DFT results

DFT (PBEsol) gives TiPt$_{6}$Pd [P4/mmm] a volume of 14.8 Å3/atom.
DFT (PBEsol) predicts that HfSb2 [I4/mmm] has a N(E) within ~0.2 eV of E$_{F}$ of 0.415 states/eV per atom, a mean Fermi speed of 8.388 10⁵ m/s, a polarization-averaged intraband plasma energy of 6.636 eV, an ω$_{p}$ (basal plane) of 6.519 eV, a Drude plasma frequency for light polarized along c of 6.862 eV and a ⟨ρλ⟩ (orientational average) of 11.37 10⁻¹⁶ Ω m².
r2SCAN+SOC predicts that ordered W$_{2}$Si$_{0.25}$Ge$_{0.75}$ [P422] has an E$_{form}$ of 0.25 eV/atom.
DFT (PBEsol) gives Ag$_{5}$Al [P4/mmm] (uniaxially strained by +1.5% along [100]) (remark: without LO-TO splitting) a highest-frequency Γ mode without LO–TO splitting of 251 cm⁻¹.
HSE06+D3(BJ) gives HfZrS2Te2 [Cm] a bulk modulus B of 38 GPa.
WC gives Li4TeSeS4 [C2/m] (remark: doubtful: it includes the strain energy of another functional's geometry) an E$_{form}$ of -0.73 eV/atom.
hybrid DFT (HSE06) predicts that Zn6SeSTe4 [I222] (under biaxial strain of -1.6% in the (010) plane) has a first-shell S bond distance (max.) of 2.442 Å and a strain perpendicular to the (010) plane of 1.305 %.
DFT (PBEsol) predicts that Ir3Zn [Pmmm] has a Voigt-Reuss-Hill Poisson ratio ν$_{VRH}$ of 0.312, a longitudinal sound speed in the polycrystalline material of 4.968 km s⁻¹, a polycrystalline shear wave velocity of 2.594 km s⁻¹ and a Debye temperature derived from elastic moduli of 359.7 K.